DFT results

[r2SCAN meta-GGA] amorphous InGaZnO4 of low density (5.53 g/cm³), O atom (bonded to 3 Ga; 2.45 Å from the defect) at an O vacancy (charge +2; the missing O was bonded to 3 Ga and 1 Zn; nearest metals Ga at 2.1 Å, Zn at 2.3 Å, Ga at 2.4 Å, Ga at 2.4 Å and Ga at 3.1 Å) (remark: not checked against measurements; a learned potential made the glass; without the cell's charged background, about 0.2 eV higher per unit of positive charge; with the core hole its sign may differ): initial-state O 1s binding energy relative to the average for oxygen in the defect-free film = 0.73 eV, initial-state chemical shift of the O 1s XPS binding energy from the same atom's defect-free value = 0.56 eV
[r2SCAN ΔSCF on r2SCAN+rVV10 geometries] amorphous SiO2 with 4.1 OH per nm², N atom (in a molecule with no bond to the surface; bonded to 2 C and Si; accepting an H bond from O; one of 2 alike) of intact adsorbed SiMe2(NMe2)2, coverage 0.69 per nm² (remark: its lab check passed, but had no case like this; one small patch, and a learned potential made the glass; the surface is metastable, as it has a lower form): N 1s core-electron binding energy (CEBE) from the adsorbate-free substrate's vacuum level on a scale anchored to one measured line = 404.67 eV
[transition-state theory on r2SCAN+rVV10] Ru(0001), with a quarter layer of O in hcp hollows (2×2), reaction BuSH → SBu* + H* (by S-H scission, with the H going to the surface's O; BuSH = butanethiol), 1.01 nm² cell, gas at 10 Pa (remark: this method missed its lab check on sticking probabilities): log10 of the forward prefactor in s⁻¹ at 250 °C, with the adsorbed state as the initial state = 13.0, log10[k(250 °C)/s⁻¹] for the adsorbed precursor state reacting = 8.9
[HSE06-D3(BJ)//r2SCAN+rVV10] amorphous Al2O3 surface with an OH density of 7.2 nm⁻², reaction [C6H5N]H* + MoO2Cl2 → [C6H5N]MoO2Cl* + HCl at a full inhibitor layer of aniline (bound by aniline + OH* → C6H6N* + H2O; 4.5 per nm²), less one molecule per cell,, 1.11 nm² supercell (remark: not checked against measurements; one patch of a glass that a learned potential made; the slab has a lower form): transition-state energy referenced to the reactants at infinite separation = 0.06 eV, E_a from the adsorbed state = 0.62 eV, reaction energy from the separated reactants to the adsorbed products = -0.41 eV, E(separated products) − E(separated reactants) = -0.21 eV
[rev-vdW-DF2//r2SCAN+rVV10] Si(111) with one F on each top Si atom, etch step (*Si)SiF3 + *Si-F → *Si + *Si + SiF4(g) (SiF4 leaving, with a neighbour's F; once the site has reacted with 2 F2), 1.15 nm² surface cell (remark: r2SCAN+rVV10 missed its lab check on barriers; an adsorbed atom starts beneath the surface): barrier height = 0.91 eV, backward barrier from the adsorbed product state = 1.45 eV
[rev-vdW-DF2//r2SCAN+rVV10] bare molybdenum(110), reaction C4H10N* → C4H9* + HN* at a full inhibitor layer of butylamine (bound by BuNH2 → C4H10N* + ½ H2; 5.9 per nm²), 1.54 nm² supercell (remark: r2SCAN+rVV10 missed its lab check on layers' densities and losses; the products may lie far above their lowest places): E_rxn, adsorbed final state = -0.14 eV
[G0W0@r2SCAN + r2SCAN relaxation energies] zinc-blende AlAs [F-43m], interstitial Cl (remark: a lower state may be missing; not converged with the cell's size; not checked against measurements): (-1/+1) CTL above the VBM = 1.19 eV
[r2SCAN with HSE06 band edges] monoclinic hafnium oxide [P21/c, #14], Ti_i defect, under the most favourable growth conditions for the dopant, Δμ_Ti = -0.21 eV relative to the elemental phase (remark: a lower state may be missing; not checked against measurements): E_f(q = +2, E_F = E_VBM) = -4.85 eV, E_f(q = +1, E_F = E_VBM) = -0.87 eV, E_f(q = 0, E_F = E_VBM) = 3.85 eV, E_f(q = -1, E_F = E_VBM) = 8.81 eV, E_f(q = -2, E_F = E_VBM) = 14.15 eV
[r2SCAN + Boltzmann transport with electron-phonon scattering] PdAl [P213, #198] (remark: this method missed its lab check): electron-phonon resistivity ρ_e-ph at T = 295 K = 13.1 μΩ·cm, λ_mfp at 295 K, from ρλ/ρ_e-ph = 14.0 nm
[ωB97M-V/SMD//B3LYP-D4] second intermediate in the aqueous cleavage of the Si-O bond of Si(OPO(OH)2)(OSiH3)2-OSiH3 (a cluster model of SiO2) by acid hydrolysis with H3O⁺, 3 further explicit waters, etchant at 1 mol/L, associative path; at this point: adduct: Si-O Wiberg bond order (bond to the leaving group) = 0.44, IAO charge on the central Si atom = 1.90 e, IAO atomic charge on the departing O atom = -0.85 e